Calculated properties

crystal; space group; system; functional; remark; energy relative to the P63/mmc order [meV/atom]
FeWP2; P-6m2; -; DFT-r2SCAN; -; 63.27
Sc₂GeTe; #156; P3m1 site ordering, fraction of unlike pairs = 25%; DFT (LDA); doubtful: it includes the strain energy of another functional's geometry; 136.5
TaLiO₂; #156; P3m1 site ordering, fraction of unlike pairs = 38%; AM05; doubtful: it includes the strain energy of another functional's geometry; 297.2
VMoP2; P-3m1; -; DFT-HSE06; doubtful: it includes the strain energy of another functional's geometry; 37.04